First-principles data

According to r²SCAN, RbTiH4 (space group P-4m2) has a max. atomic moment of 0.59 μB, a saturation magnetic polarisation Js of 0.00 T and a magnetic energy difference ΔE = E_other − EFM (lowest-energy other order) of -59 meV per magnetic atom.
Experiment gives K2Pb2O3 (I213) a density of 5.98 g/cm³ (cubic). At the r²SCAN level, K2Pb2O3 (space group I213) shows a theoretical density of 5.96 g/cm^3, an energy relative to competing phases of -55 meV per atom and a cohesion energy of 3.69 eV/atom.
According to r²SCAN+rVV10, KTcN2 (space group P41212) has an atomic volume of 17.4 Å³/atom.
At the r²SCAN+rVV10 level, K2Al2As2O7 (space group Cm) shows a theoretical density of 3.06 g/cm^3, an energy relative to competing phases of 42 meV per atom and a cohesion energy of 5.04 eV/atom.
At the GGA-PBE level, B33 ZrNi shows a G-modulus of 37 GPa and a modulus of elasticity in tension of 101 GPa.
At the r²SCAN level, Ag3SCl (space group Pm-3m) shows an energy relative to competing phases of 90 meV per atom.
At the r²SCAN+rVV10 level, TaNbS (space group P4/nmm) shows a theoretical density of 10.03 g/cm^3, a cohesion energy of 6.85 eV/atom and a Fermi-level density of states of 0.59 per eV per atom.
At the GGA-PBE level, FeO (space group P4/nmm) shows a net magnetic moment μ of 0.00 μ_B/atom.